At the HSE06 on r2SCAN geometries level, substitutionally Ge-doped Zn2SnO4 (P4122) (25% of Sn sites, 3.1×10²¹ cm⁻³) (periodic array of neutral dopants, at the undoped r2SCAN lattice, no spin-orbit coupling) (remark: not checked against measurements) shows a shift of the valence band edge on doping (aligned at the host's cores) of 0.046 eV, a spectral weight kept by the valence band edge of 97 %, a share of the valence band edge on Ge of 0.1 %, a shift of the conduction band edge on doping (aligned at the host's cores) of -0.006 eV, a spectral weight kept by the conduction band edge of 99 % and a share of the conduction band edge on Ge of 6.2 %.

At the r2SCAN on HSE06 geometries level, a B-on-Al substitution adjacent to a C-on-N substitution (B_{Al}–C_{N}) in wurtzite AlN in P6_3mc, no. 186 (charge +2, spin 1/2, about Cs symmetry, nucleus: N with 4 Al at 1.86 to 1.93 Å, 3.32 Å from the atom with the most spin, mean of 2 alike) (remark: in a test radical the isotropic part was over 25% off the all-electron value) shows an isotropic ¹⁴N hyperfine coupling a of 4.85 MHz and an axial ¹⁴N hyperfine coupling b (A∥ = a + 2b) of 1.47 MHz.

At the r2SCAN+rVV10 level, rock-salt GaN co-doped with 16.7 at.% Li and 16.7 at.% Nb (cation basis) (stress-free, one quasi-random Ga32Li8Nb8N48 cell) shows a volume per cation site of 19.43 Å³.

At the TASK on r2SCAN geometries level, Zr-doped GaN (P63mc, 6.25% of Ga sites substituted, 2.7×10²¹ cm⁻³) (periodic array of neutral dopants, at the undoped r2SCAN lattice, no spin-orbit coupling) (remark: not checked against measurements; dopant states pin the Fermi level, so the carrier count is an estimate) shows a Fermi level above the conduction band edge of 1.456 eV.

According to optB88-vdW//rev-vdW-DF2, Pt(CH3)(CO)* → Pt(CO)* + CH3* on Pt(111) (remark: the same calculation in rev-vdW-DF2 missed its lab check) has an activation barrier from the adsorbed reactant of 0.48 eV.

According to DD-r2SCAN, B on Si's site next to B on Si's site in Si2N2O in Cmc21 (in its lowest form at each charge) (remark: not checked against measurements) has a relaxation volume (charge -1, Fermi level at the valence band top) of -16.0 Å³ and a relaxation volume (charge -1, Fermi level at the conduction band bottom) of -26.1 Å³.

According to RPBE//rev-vdW-DF2, the reaction Ti(C6H6)2* → Ti(C6H6)* + C6H6* on N/Ti-terminated TiN(100) (remark: the path may rise further; only an estimate, as no saddle converged; the reactant is unbound in this method, so this means little) has an activation barrier from the adsorbed reactant of 1.82 eV.

According to r2SCAN+rVV10, the band of the S-H stretch of hydrogen-bonded SH2 bonded to Zn (the lower in wavenumber of 2 such; one mode per cell) at the reacting site after the step S-H* + MoO2Cl2 → S-MoO2Cl* + HCl on zinc-blende ZnS(110), with one H2S for each top Zn, a third of them split into SH and H (1.2 nm² cell) (remark: the product may have lower forms) has a harmonic wavenumber of 2264 cm-1 and a harmonic wavenumber with D in place of H of 1629 cm-1.

At the r2SCAN with semicore states level, an O atom (bonded to 1 In and 2 Ga at 1.86 to 2.22 Å) in In-Ga-O in the amorphous phase (In:Ga at. ratio 2:1) (defect-free, quenched sample 8) (remark: such values missed their lab check; a learned potential made the glass) shows a quadrupole coupling C_Q of ¹⁷O of 4.92 MHz.

According to r2SCAN on HSE06 geometries, a La-on-Zr substitution adjacent to a Sc-on-Hf substitution (La_{Zr}–Sc_{Hf}) in ZrHfO4 in Pc, no. 7 (polar orthorhombic phase, Hf and Zr in alternate (001) planes, charge -1, spin 1/2, about C1 symmetry, nucleus: Zr with 7 O at 2.03 to 2.28 Å, 2.09 Å from the atom with the most spin) (remark: this charge is never the stable one) has a quadrupole coupling eQVzz/h of ⁹¹Zr of 38.2 MHz and a net spin on the atom (in its Voronoi cell) of -0.015 electrons.

According to DD-PBE0 on HSE06 geometries, Be on B's site next to C on N's site in h-BN in P63/mmc (at the measured lattice, charge 0, spin 1, about C2v symmetry, nucleus: C with 2 B at 1.50 Å and 1 Be at 1.76 Å, part of the defect and with the most spin) (remark: the ground state is unsure) has an isotropic ¹³C hyperfine coupling a of 33.5 MHz, an axial ¹³C hyperfine coupling b (A∥ = a + 2b) of -33.5 MHz and a net spin on the atom (in its Voronoi cell) of 1.265 electrons.

At the r2SCAN on HSE06 geometries level, substitutional In adjacent to substitutional Se (In_{Si}–Se_{Si}) in diamond cubic Si (charge 0, spin 1/2, about C3v symmetry, nucleus: Se with 3 Si at 2.48 Å and 1 In at 2.74 Å, part of the defect, 2.48 Å from the atom with the most spin) (remark: probably depends on the cell's size) shows a net spin on the atom (in its Voronoi cell) of 0.028 electrons.

According to DFT-r2SCAN, interstitial H in 3C-SiC in F-43m (net spin 1 μB at charge 0 and 0 μB at charge -1, in a metastable form at charge 0) (remark: one charge is never the lowest (negative U); such energies were too low in their lab check) has a vertical emission energy if radiative (electron capture at charge 0) of 0.63 eV, a vertical photoionization energy (electron release from charge -1) of 1.51 eV, a vertical emission energy if radiative (hole capture at charge -1) of 0.21 eV and a vertical photoionization energy (hole release from charge 0) of 1.10 eV.

At the rev-vdW-DF2 level, the reaction N2H4* → 2 NH2* on Mo(321) precovered with 1.2 PhEt per nm² (1.67 nm² cell, PhEt: ethylbenzene) (remark: this method missed its lab check on clean surfaces' barriers; any barrier to entering the layer is left out) shows an energy of the transition state relative to the gas-phase reactant of -1.56 eV.

According to PBEsol on r2SCAN+rVV10 geometries, a short-circuited W(110)/Hf0.5Zr0.5O2(001)/W(110) capacitor with a polar Pca2_1 film (8 cation planes thick, ordered alloy, bcc W strained to fit the film, abrupt single-domain model, polarization counted from cubic fluorite, with Zr in place of all the outermost cations at its top interface, polarized toward the top interface) (remark: the same calculation in HSE06 missed its lab check) has an electron barrier (interface that the polarization points away from) of 1.31 eV, an electron barrier (interface that the polarization points toward) of 1.82 eV, a hole barrier (interface that the polarization points away from) of 2.74 eV and a hole barrier (interface that the polarization points toward) of 2.23 eV.

According to HSE06 on r2SCAN geometries, an O atom (of a hydroxyl; neighbours In at 2.22 Å (which has 6 O), In at 2.23 Å (6 O); H at 0.968 Å; 0.97 Å from the defect) at interstitial H (charge -1; as a hydroxyl; nearest metals In at 2.5 Å, In at 2.6 Å, In at 2.8 Å, In at 2.9 Å and In at 3.3 Å) in In-Zn-O in the amorphous phase (In:Zn at. ratio 1:2) (remark: such values missed their lab check; a learned potential made the glass; metals trap two of the electrons, and in HSE06 such forms are almost never as stable as charge +1; includes a lasting rearrangement of the glass) has a quadrupole coupling C_Q of ¹⁷O of -7.06 MHz and a field-gradient asymmetry η of 0.24.

At the r2SCAN+rVV10 level, the band of the Ru-C stretch of CH bonded to two C and Ru (one mode per cell) at the reacting site after the step RuCp2 → C10H9Ru* + H* (RuCp2 dissociates at a C-H bond of a ring) on clean (0001) surface of ruthenium (1.0 nm² cell) (remark: the product may have lower forms) shows a mean length of the stretching bonds of 2.187 Å, a Cartesian force constant between the bond's two atoms (along the bond) of 5.9 eV/Å² and a share of the named motion in the band of 80 %.

At the r2SCAN+rVV10//rev-vdW-DF2 level, the transfer of hfac from adsorbed SiOC(CF3)(CHC(CF3)(O)) to the Ir(100) surface to leave an adsorbed Si atom (hfac: hexafluoroacetylacetonate) (remark: not checked against measurements) shows a reaction energy (each species adsorbed separately) of -0.63 eV.

According to DD-PBE0 on HSE06 geometries, a Cu-on-Zn substitution adjacent to a Li interstitial defect (Cu_{Zn}–Li_{i}) in wurtzite ZnO (charge +1, spin 1/2, about C1 symmetry, nucleus: Li with 3 O at 1.87 to 1.97 Å, 1 Cu at 2.41 Å and 5 Zn at 2.41 to 2.54 Å, part of the defect, 2.41 Å from the atom with the most spin) has an isotropic ⁷Li hyperfine coupling a of -1.02 MHz, an axial ⁷Li hyperfine coupling b (A∥ = a + 2b) of 1.63 MHz, a quadrupole coupling eQVzz/h of ⁷Li of -0.16 MHz and a net spin on the atom (in its Voronoi cell) of -0.003 electrons.

At the r2SCAN molecular dynamics level, the recoil ejection of Br from the surface of Br-modified Ge(100) (1.6 Br atoms/nm² added to the clean p(2×2) buckled-dimer surface) (kick along the outward normal to the Br atom, which has 1 Br-Ge bond to the surface and is outermost, 1.28 nm² cell at 0 K, one trajectory after a recoil of 3.845 eV) shows a gain in potential energy (at 17.36 fs) of 0.66 eV, a gain in potential energy (at 38.43 fs) of 1.54 eV, a gain in potential energy (at 64.27 fs) of 2.26 eV, a gain in potential energy (at 91.04 fs) of 2.76 eV and a gain in potential energy (at 133.04 fs) of 3.04 eV.

According to r2SCAN+rVV10, the reaction Si-O + H2S → Si-SH + H-O of one molecule with one Si-O bond in porous organosilicate glass (SiCOH) with two methyl groups to three Si (modelled as Si27C18O45H54) (at one 1.63 Å bond picked as typical, with the attacked Si bonded to 3 O and 1 C, and the leaving O to 2 Si at an angle of 143° to the bond, in the product) (remark: the glass is a bond-switching model) has a Bader charge of the attacked Si of 3.02 e, a Bader charge of the leaving O of -1.49 e, a Bader charge of the molecule's S of -0.64 e and a Bader charge of the transferred H of 0.66 e.

At the DFT-r2SCAN level, Ti on Al's site in ScAl in Pm-3m (remark: not checked against measurements) shows a solution energy (against bulk Ti and bulk Al) of 0.25 eV.

According to DD-RSH-CAM, an Au interstitial defect (Au_{i}) in cubic BAs in F-43m, no. 216 has a distance from the Au atom to its nearest neighbour, B (charge +1) of 2.05 Å, a distance from the Au atom to its nearest neighbour, B (charge 0) of 2.05 Å and a distance from the Au atom to its nearest neighbour, B (charge -1) of 1.98 Å.

According to PBEsol ΔSCF on r2SCAN+rVV10 geometries, a surface In atom (bonded to 4 O, and to 2 F of the adsorbate; 1.0 Å below the adsorbate-free surface's top heavy atom) beside reacted MoF6 (split into F5MoO (with O from the slab, on In) and F (on In)) on clean bixbyite In2O3(111) surface (coverage 0.56 per nm²) (remark: its lab check passed, but had no case like this; other products may be lower) has a core-level In 3d5/2 binding-energy shift (relative to the substrate's own line) of 0.42 eV.